Task: estimate the DFT-r2SCAN result for tetragonal NaCo₂GaSe₄ (sodium cobalt gallium selenide) (I4̄2m).
Answer: mean atomic volume 23.8 Å3/atom

Task: estimate the r2SCAN+U result for rhombohedral CrTcF₆ (chromium technetium fluoride) (R3̄).
Answer: ΔEf -2.60 eV atom⁻¹

Task: estimate the DFT-r2SCAN result for cubic intermetallic RhPd₃Zn₄ (Im3̄m).
Answer: ΔEf -0.59 eV atom⁻¹

Q: What does DFT-HSE06 give for RbZnP (P63/mmc)?
A: The calculated minimum direct band gap is 1.50 eV.

Task: estimate the DFT-PBE result for tetragonal intermetallic Mn₂NiPd (I4/mmm).
Answer: ΔEf -0.18 eV atom⁻¹

Task: estimate the r2SCAN+U result for monoclinic CuFeF₄ (copper iron fluoride) (Pc).
Answer: magnetic moment per atom 0.00 μB per atom

Task: estimate the DFT-HSE06 result for trigonal Ca₄ZnO₅ (calcium zinc oxide) (P3m1).
Answer: calculated energy band gap 3.28 eV

Task: estimate the DFT-PBE result for LiFeF6 (R-3).
Answer: largest local moment 2.14 μ_B, μ_0M_s 0.00 T and energy of the lowest non-ferromagnetic order relative to the ferromagnetic state -3 meV per magnetic atom